| Crystal | Symmetry | System | Method | Remark | Result |
|---|---|---|---|---|---|
| ordered HgS0.5Se0.5 | P3m1 | +1% uniaxial strain along [0001] | r²SCAN | - | energy relative to the unstrained cell 0.493 meV/atom; uniaxial stress, positive in tension 0.563 GPa |
| MgO2 | Pa-3 | +1% biaxial strain in the (110) plane | LDA | - | energy relative to the unstrained cell 1.450 meV/atom; mean in-plane stress, positive in tension 2.985 GPa |
| Li2TaNbO6 | R3 | +1.2% uniaxial strain along [11-20] | PET-OMat-S+D3(BJ) (machine-learned potential) | - | energy relative to the unstrained cell 0.844 meV/atom; uniaxial stress, positive in tension 2.135 GPa |
| MgCdZn2S4 | Amm2 | +3.6% biaxial strain in the (010) plane | PET-OMat-S (machine-learned potential) | - | energy relative to the unstrained cell 19.79 meV/atom; mean in-plane stress, positive in tension 3.824 GPa |
| GdAgS2 | R3m | -1.2% biaxial strain in the (0001) plane | MACE-MPA-0 (machine-learned potential) | - | energy relative to the unstrained cell 2.054 meV/atom; mean in-plane stress, positive in tension -1.047 GPa |
| vacancy-ordered double perovskite Cs2SnCl6 | Fm-3m | +0.75% biaxial strain in the (001) plane | r²SCAN | - | energy relative to the unstrained cell 0.039 meV/atom; mean in-plane stress, positive in tension 0.137 GPa |
| anatase TiO2 | - | +1.5% biaxial strain in the (001) plane | r²SCAN | - | energy relative to the unstrained cell 4.834 meV/atom; mean in-plane stress, positive in tension 4.563 GPa |
| InTe | C2/m | +0.75% biaxial strain in the (001) plane | PBE+D3 | doubtful: it relaxed to a cell whose proportions differ from the given one's by over 8% | energy relative to the unstrained cell 0.562 meV/atom; mean in-plane stress, positive in tension 0.346 GPa |
| Nb4AlC3 | P63/mmc | +1.2% shear strain between [1-100] and [11-20] | MACE-MPA-0 (machine-learned potential) | - | energy relative to the unstrained cell 0.741 meV/atom; shear stress 1.511 GPa |
| ordered Cs0.5Na0.5Cl | R-3m | -1.5% biaxial strain in the (0001) plane | PET-OMAD-S (machine-learned potential) | - | energy relative to the unstrained cell 1.125 meV/atom; mean in-plane stress, positive in tension -0.402 GPa |
| wurtzite AlSb | - | +0.75% biaxial strain in the (0001) plane | CHGNet 0.3.0+D3(BJ) (machine-learned potential) | - | energy relative to the unstrained cell 0.519 meV/atom; mean in-plane stress, positive in tension 0.379 GPa |
| Mg3Pd3As4 | P-43m | +1.6% uniaxial strain along [111] | MACE-MPA-0 (machine-learned potential) | - | energy relative to the unstrained cell -0.882 meV/atom; uniaxial stress, positive in tension -0.701 GPa |